Calculated properties

crystal, space group, case, method, result
MoNbV4, I-4m2, -, GGA-PBEsol, density of states within about 0.4 eV of the Fermi level 0.864 states/eV per atom; highest zone-centre vibration of the computed cell 411.9 cm⁻¹; energy of mixing from NbV2 and MoV2 in the Fd-3m structure -26.62 meV/atom
In3GaAlP5, R3m, on the lattice of In3GaAlAs5, r2SCAN+rVV10, calculated band gap 0.67 eV
ordered Cd0.75Zn0.25Te, I-42m, -, MS-PBEl, volume 33.7 Å³ per atom
AlCo3Pt2, P2/m, keeping the FeCo3Pt2 lattice, TASK, density of states within about 0.2 eV of the Fermi level 0.995 states/eV per atom; spin polarisation near the Fermi level -72.87 %; largest spin moment on one atom 1.863 μB